Computed values

Q: What does rev-vdW-DF2//r2SCAN+rVV10 give for the reaction CH3* + H* → CH4(g) (recombinative desorption) at neighbouring atoms of two dimers in one row (Ge-CH3 and Ge-H) on otherwise clean Ge(001)-2×1 (2.56 nm² cell) (remark: r2SCAN+rVV10 missed its lab check on barriers)?
A: The E_act is 2.49 eV and the backward barrier from the adsorbed products is 2.18 eV.

Q: What does DD-r2SCAN give for the (Lu_Hf–W_Hf) defect complex in baddeleyite-type hafnium oxide (in its lowest form at each charge) (remark: not checked against measurements)?
A: The ΔV_rel (q = -1, EF = EV) is 3.7 Å3 and the relaxation volume in charge state -1 with the Fermi level at the conduction band minimum is 2.5 Å3.

Task: estimate the r2SCAN+rVV10 result for a shorted capacitor of wurtzite ZnO (0001) between C-ended TiC(111) electrodes (8 cation planes thick, rock-salt TiC strained to fit the film, abrupt single-domain model) (remark: not checked against measurements; the electrode is strained by up to 5.7%; an electrode reconstructed; a band edge is near the Fermi level in r2SCAN+rVV10, so carriers may spill into the film).
Answer: zero-field Pz of the mid-film structure (layered hexagonal reference) 87.4 μC/cm²

Q: What does r2SCAN + Kubo-Greenwood on PBEsol geometries give for randomly placed Ta atoms on Al sites in cubic RuAl (ruthenium aluminide) [Pm-3m] (11.8 per 100 lattice sites, or 24% of the Al sites, atoms at rest, averaged over directions)?
A: The residual (zero-temperature) resistivity is 60.5 uOhm cm and the residual resistivity per unit defect concentration is 5.1 μΩ cm per % of sites.

Q: What does r2SCAN ΔSCF on HSE06 geometries give for a Ge atom (bonded to 1 Si at 2.42 Å and 2 Ge at 2.45 to 2.60 Å; 2.0 Å from the defect's centre; 4.9 Å into the Si0.5Ge0.5 from the interface) at a Si vacancy (charge 0; 3.5 Å into the Si0.5Ge0.5 from the interface) in a stack of pseudomorphic Si0.5Ge0.5 on Si(001) (remark: atoms' shifts narrowly missed their lab check; one small model of the interface)?
A: The Ge 2p binding energy minus its average over interior sites of the Si0.5Ge0.5 without the defect is -0.13 eV.

Q: What does DFT-HSE06 give for Mg,Ta-codoped polar orthorhombic HfO2 (Pca2₁) with 3.12% Mg and 6.25% Ta on the cation sites (stress-free, one quasi-random Hf29Ta2MgO64 cell) (remark: not checked against measurements)?
A: The a-axis lattice parameter is 5.239 Å, the lattice parameter b is 5.020 Å and the c-axis length is 5.052 Å.

Q: What does DFT-r2SCAN give for an O atom (bonded to 2 Ga and 1 Zn; 3.35 Å from the defect) at an O vacancy (charge +2; the missing O was bonded to 2 Ga and 1 Zn; nearest metals Zn at 2.6 Å, Ga at 2.9 Å, Ga at 3.0 Å, Zn at 3.1 Å and Zn at 3.2 Å) in amorphous 1:1:2 indium-gallium-zinc oxide (remark: not checked against measurements; a learned potential made the glass; includes a lasting rearrangement of the glass; without the cell's charged background, about 0.2 eV higher per unit of positive charge; with the core hole its sign may differ)?
A: The initial-state O 1s core-level binding energy shift relative to the O average in the defect-free film is 0.47 eV and the defect-induced initial-state shift in the O 1s binding energy of the same atom is 0.64 eV.

Q: What does DFT-r2SCAN give for interstitial H near the interface of Si2N2O on Si(001) (0.8 Å into the amorphous Si2N2O from interface 1, bonded to 1 Si at charge +1, bonded to 1 Si at charge -1) (remark: one site in one model; shallow levels aren't counted; includes a wider rearrangement of the stack)?
A: The ground-state charge state in the p-type limit (EF at the Si VBM) is 1 e and the stable charge q with the Fermi energy at the bottom of the Si conduction band is -1 e.

Task: estimate the dielectric-dependent range-separated hybrid r2SCAN result for Ni_P in free-standing monolayer phosphorene.
Answer: equilibrium charge state at midgap 0.00 e, most positive thermodynamically stable charge 0.00 e and most negative stable charge state -1 e

Task: estimate the HSE06 on r2SCAN+rVV10 geometries result for a coherent, periodic (111) multilayer of perovskite-phase BaTiO3 and CaTiO3 (2 and 2 cation planes in turn, stress-free, space group R3) (remark: not checked against measurements).
Answer: calculated VBM–CBM gap 3.96 eV

Task: estimate the r2SCAN molecular dynamics result for one impact of a neutral 50 eV Ar atom on clean Si0.5Ge0.5(100)-p(2×2) surface with buckled dimers (incident along the normal, aimed at a point 0.1 Å from the highest Si atom, on a line that passes 0.10 Å from Si 0.9 Å below the top and 1.97 Å from Ge 3.1 Å below the top, slab at 0 K, depths below the host's highest atom, negative above it) (remark: one trajectory, not a mean).
Answer: projectile's kinetic energy 0.8 fs into the simulation 50.01 eV, projectile's kinetic energy 5 fs into the simulation 49.93 eV, projectile's kinetic energy 9.2 fs into the simulation 49.39 eV, projectile's kinetic energy 13.4 fs into the simulation 47.13 eV, projectile's kinetic energy 17.9 fs into the simulation 31.79 eV and projectile's kinetic energy 20.1 fs into the simulation 15.08 eV

Q: What does DFT-r2SCAN give for the Ag_Al defect in wurtzite aluminum nitride [P63mc] (net spin 1 μB at charge -1 and 0 μB at charge -2) (remark: the carrier changes its orbital on the way; such barriers missed their lab check, and real ones can be far lower)?
A: The classical thermal barrier for electron capture from the 1D configuration-coordinate model, starting charge state -1 is 2.22 eV, the non-radiative electron-capture barrier by Marcus theory, starting from charge state -1 is 2.11 eV and the Marcus barrier height for hole trapping at the defect with charge -2 is 0.90 eV.

Task: estimate the ωB97X-D3(BJ) result for the transition state of the gas-phase oxygen transfer TaHCp2 + N2O → TaH(O)Cp2 + N2 (triplet path).
Answer: imag. freq. (abs. value) 350 1/cm, length of the additional Ta-N bond between the two reactants 2.58 Å, Mayer bond order of the extra tantalum–nitrogen bond connecting the two reactant fragments 0.34, Hirshfeld charge of the first reactant fragment 0.40 e and total spin population on the atoms of the first reactant 1.05

Task: estimate the HISS result for the (Fe_Ga–v_Ga) defect complex in wurtzite gallium nitride (net spin 5 μB at charge -1 and 6 μB at charge -2) (remark: may be a broken-symmetry spin state; the spin is unsure; from an extrapolated curve; such barriers missed their lab check, and real ones can be far lower).
Answer: classical hole trapping barrier from configuration-coordinate potential energy curves, defect charge -2 before capture 1.39 eV

Q: What does r2SCAN ΔSCF on HSE06 geometries give for a Si atom (bonded to 3 O at 1.70 to 1.91 Å; 0.0 Å from the defect's centre; 1.4 Å into the amorphous SiO2 from the interface) at a regular Si atom (as a self-trapping site) (charge -2; 1.4 Å into the amorphous SiO2 from the interface) in a stack of monoclinic HfO2(001) slab supported on non-crystalline SiO2 (remark: atoms' shifts narrowly missed their lab check; one small model of the interface; atoms move off their sites; the frozen core made Si's shifts 12% too large in test molecules)?
A: The Si 2p core-level shift relative to the same atom in the defect-free structure is -2.00 eV.

Q: What does HSE06 on r2SCAN geometries give for an O atom (bonded to 3 Ga; 3.13 Å from the defect) at interstitial H (charge -1; as a hydroxyl; nearest metals Ga at 2.4 Å, Ga at 2.5 Å, Ga at 2.7 Å, Ga at 2.9 Å and Ga at 3.2 Å) in amorphous-phase Ga2O3 (remark: such values missed their lab check; a learned potential made the glass; metals trap two of the electrons; includes a lasting rearrangement of the glass)?
A: The ¹⁷O quadrupole coupling constant (C_Q) is 6.95 MHz.